Computed values

| formula | symmetry | system | theory | remark | result |
|---|---|---|---|---|---|
| monoclinic IrNiZr₄Ge₂Si₂ | #8 | - | PBEsol | - | electronic DOS in a window of about ±0.2 eV centered on the Fermi energy 0.511 states/eV per atom |
| trigonal Ti₂HfS₄Se₂ | #164 | - | r²SCAN+D3(BJ) | - | E_form -1.6 eV atom⁻¹ |
| tetragonal CuRb₅O₂Te | #123 | - | r2SCAN | - | bulk modulus 22 GPa |
| tetragonal Pb₄SnS₃Se₂ | #139 | - | HSE06 | - | theoretical energy band gap 0.5 eV |
| tetragonal Rh₆CrY | #123 | - | PBEsol | without LO-TO splitting | highest Γ-point phonon frequency 251 1/cm |
| trigonal ordered Al₄.₅In₁.₅N | #164 | on the lattice of Sc9In3N2 | r2SCAN | - | average nearest-neighbor distance 2.511 Å; average first-shell bond length around the Al site 2.436 Å |
| Si3GeC4 | P3m1 | - | PBEsol | - | ΔE relative to the Cm ordered structure (42% unlike pairs) 4.331 meV per atom |
| Mn2AlGaN | P4/mmm | on the lattice of Mn2RuGaN | HSE06 | - | theoretical energy band gap 0.0 eV |